DFT results

SrPtIn, thin film exposing the (001) face, slab thickness of about 14 Å, surface indexed in the ordered cell / HISS / work function φ 3.61 eV
AgCuNiSn (Ama2), (010) surface, 8.9 Å film / r2SCAN / work function φ 4.41 eV